DFT results

formula	system	functional	remark	result
pristine Cu(111)	band of the N-C stretch of C bonded to two C and N (mixed with the skeletal bend at C bonded to two C and N; C-C stretch of CH bonded to two C; one mode per cell) at the reacting site after the step aniline → NHPh* + H* (aniline dissociates at a bond to H), 0.9 nm² per periodic cell	r²SCAN+rVV10	not checked against measurements; the product may have lower forms	infrared intensity (per cell, field normal to the surface) 2.3 km/mol
hydroxylated (101) face of α-cristobalite SiO2 with 4.9 OH nm⁻² present as single silanols	band of the Si-O stretch of O bonded to Mo and Si (mixed with the Mo-O stretch of O bonded to Mo and Si; motion of the slab's own bonds; one mode per cell) at the reacting site after the step O-H* + MoOCl4 → O-MoOCl3* + HCl, 1.6 nm² per periodic cell	rev-vdW-DF2	not checked against measurements; the product may have lower forms	infrared intensity (per cell, field normal to the surface) 470 km/mol
otherwise hydrogen-covered silicon (110) face	band of the antisymmetric deformation of SiH3 bonded to Ge (2 modes per cell) at the reacting site before the step SiH3* → SiH* + H2(g) (at two bonded surface atoms (Ge-SiH3 and Ge-H)), 1.3 nm² per periodic cell	DFT-PBEsol	not checked against measurements; rough, from few k-points	infrared intensity (per cell, summed over both in-plane directions) 130 km/mol
hydroxylated m-HfO2(-111) with 2.3 terminal and 2.3 bridging OH groups per nm²	band of the symmetric C-H stretch of CH2 bonded to C and S (one mode per cell) at the reacting site after the step OH* + EtSH → SEt* + H2O, 1.3 nm² per periodic cell	DFT-PBEsol	not checked against measurements; the product may have lower forms; rough, from few k-points	infrared intensity (per cell, summed over both in-plane directions) 3.5 km/mol
hydroxyl-covered (0001) face of alpha-Al2O3 with 15.3 bridged OH groups/nm²	band of the Si-O stretch of O bonded to two Al and Si (mixed with the skeletal bend at Si bonded to three C and O; one mode per cell) at the reacting site after the step O-H* + SiMe3(NMe2) → O-SiMe3* + HNMe2, 1.4 nm² per periodic cell	DFT-PBEsol	not checked against measurements; the product may have lower forms	infrared intensity (per cell, field normal to the surface) 180 km/mol
ZnO(0001) (wurtzite, hydroxylated, bridging OH 5.6/nm²)	band of the rock of CH3 bonded to Si (mixed with the antisymmetric Si-C stretch of CH3 bonded to Si; the 2nd highest in wavenumber of 3 such; 2 modes per cell) at the reacting site after the step O-H* + SiMe3(NMe2) → O-SiMe3* + HNMe2, 1.1 nm² per periodic cell	DFT-PBEsol	not checked against measurements; the slab has an unscreened polarization field; the product may have lower forms	infrared intensity (per cell, field normal to the surface) 1.5 km/mol
(0001) face of beta-Si3N4 carrying 6.0 NH2 sites and 6.0 NH sites per nm²	band of the antisymmetric N-H stretch of hydrogen-bonded NH2 bonded to Si (one mode per cell) at the reacting site before the step N-MoCl4* + NH3 → N-MoCl3(NH2)* + HCl (earlier: MoCl5 binds at N-H and loses Cl as HCl; one surface proton had also moved), 1.5 nm² per periodic cell	rev-vdW-DF2	not checked against measurements	infrared intensity (per cell, field normal to the surface) 15 km/mol
hydrogen-terminated germanium (100)-(2×1) with one hydrogen atom at each end of every dimer	band of the Ge-H stretch of GeH bonded to three Ge (one mode per cell) at the reacting site before the step Ge-H* + SiMe3(NMe2) → Ge-NMe2* + SiHMe3, 1.3 nm² per periodic cell	DFT-PBEsol	not checked against measurements; rough, from few k-points	infrared intensity (per cell, summed over both in-plane directions) 38 km/mol